Simulation summary

We ran r2SCAN on Ac3Zn8 [Immm, no. 71] (remark: the magnetic order is undecided) and found that its largest atomic moment is 0.12 μB, its magnetisation is 0.06 T and its size of the spin polarisation at Fermi level is 13 %.
We ran r²SCAN+U on O3-NaCrO2 [R-3m, no. 166] and found that its largest atomic moment is 2.45 μB, its magnetisation is 0.00 T and its lead of parallel spins over the best other order is -19 meV per magnetic atom.
When VFeCo4Ga2 [I4_1/amd, no. 141] is calculated with r2SCAN, the largest atomic moment is 3.02 μB, the magnetisation is 0.88 T, the size of the spin polarisation at Fermi level is 100 % and the lead of parallel spins over the best other order is 97 meV per magnetic atom.
When MgCrF6 [R-3] is calculated with r²SCAN+U, the largest atomic moment is 1.64 μB, the magnetisation is 0.24 T and the lead of parallel spins over the best other order is 1 meV per magnetic atom.
We ran r2SCAN on HfCr2 [P63/mmc] and found that its largest atomic moment is 1.51 μB, its magnetisation is 0.00 T and its size of the spin polarisation at Fermi level is 0.00 %.
When Tl2Mn3F8 [C2/m] is calculated with r²SCAN+U (remark: the magnetic order is undecided), the largest atomic moment is 4.25 μB, the magnetisation is 0.76 T and the lead of parallel spins over the best other order is 0.0 meV per magnetic atom.
We ran r2SCAN on NiMnO2(OH) [Cmc2_1, no. 36] and found that its largest atomic moment is 3.19 μB, its magnetisation is 0.00 T and its lead of parallel spins over the best other order is -75 meV per magnetic atom.
We ran r2SCAN on Fe4Al3Si [P4/mmm, no. 123] and found that its largest atomic moment is 2.56 μB, its magnetisation is 0.00 T, its size of the spin polarisation at Fermi level is 0.00 % and its lead of parallel spins over the best other order is -28 meV per magnetic atom.